DFT results

r2SCAN meta-GGA run on Sc3Ag4Ge2Si2 (space group Immm) (remark: metallic, and in good metals electrons carry most of the heat) finished: bulk-to-shear modulus ratio = 1.96, longitudinal elastic wave velocity (vl) = 5.27 km s⁻¹, transverse speed of sound = 2.90 km s⁻¹, average elastic wave velocity vm = 3.24 km s⁻¹, Debye temperature = 368 K, glass limit of κ_lat = 0.90 W/(m K)
r2SCAN meta-GGA run on Ca2PdP3 (space group P21/c) finished: avg. Bader vol. (Ca) = 13.6 Å^3, avg. Bader vol. (Pd) = 23.0 Å^3, avg. Bader vol. (P) = 23.6 Å^3
r2SCAN+rVV10 run on Mg10AuBi4 (space group I4/m) finished: absorptive part of the interband relative permittivity at 0.5 eV = 5.4, absorptive part of the interband relative permittivity at 0.75 eV = 1.9, absorptive part of the interband relative permittivity at 1 eV = 1.7, absorptive part of the interband relative permittivity at 1.25 eV = 5.6, absorptive part of the interband relative permittivity at 1.5 eV = 15, absorptive part of the interband relative permittivity at 2 eV = 20
r2SCAN+rVV10 run on C3H6NO5PZn (space group P21/c) finished: effective mass of holes in the c direction = 2.5 m0, effective mass of holes in the b direction = 5.0 m0, hole effective mass perpendicular to the bc plane = 46 m0
r2SCAN+rVV10 shifted to the HSE06 gap run on Tl3Sm2BiSe6 (space group C2/m) finished: refractive index nb at 589 nm = 3.56, refractive index at 589 nm for light polarized almost perpendicular to the bc plane = 3.61, refractive index at 5° from [001] at a wavelength of 589 nm = 3.71
r2SCAN+rVV10 run on ordered LaSb0.25As0.5P0.25 (space group P2/m) finished: Sb-site Vzz = -0.75 ×10²¹ V/m², quadrupole asymmetry parameter for antimony = 0.69, magnitude of the Sb quadrupole coupling constant = 9.79 MHz, highest Sb NQR frequency = 2.72 MHz, P-site Vzz = 0.18 ×10²¹ V/m², quadrupole asymmetry parameter for phosphorus = 0.69
r2SCAN meta-GGA run on Fe2IrGe (space group F-43m) finished: CIE L* = 82, a* = -3, CIELAB b* = 17, CIELAB chroma C* = 18
r2SCAN meta-GGA run on Ni9AlSb2 (space group P4/mmm) finished: absorptive part of the interband relative permittivity at 3 eV = 8.9, absorptive part of the interband relative permittivity at 5 eV = 8.8
r2SCAN+rVV10 run on Ba6RhPt (space group Amm2) finished: heat of formation = -0.31 eV per atom
r2SCAN+U shifted to the HSE06 gap run on GaAl2VO6 (space group R3) finished: long-wavelength refractive index = 1.88, optical dielectric constant = 3.53, real refractive index (589 nm) = 1.90, birefringence Δn at long wavelengths = 0.039, optical birefringence at 589 nm = 0.042, reciprocal dispersive power = 48
r2SCAN meta-GGA run on ordered IrSn0.75Si0.25 (space group Pm) finished: Ir 5d electron count per atom (filled states) = 8.2, barycentre of the filled part of the Ir 5d band referenced to the Fermi energy = -2.81 eV, Sn 5s electron count per atom (filled states) = 1.4, barycentre of the filled part of the Sn 5s band referenced to the Fermi energy = -8.01 eV, Sn 5p electron count per atom (filled states) = 2.5, barycentre of the filled part of the Sn 5p band referenced to the Fermi energy = -3.91 eV
r2SCAN meta-GGA run on Fe7Ir (space group Im-3m) finished: volume-normalised absorption cross-section of a small spherical particle in water over 400–700 nm = 14 μm²/μm³, volume-normalised absorption cross-section of a small spherical particle in water over 700–1350 nm = 5.1 μm²/μm³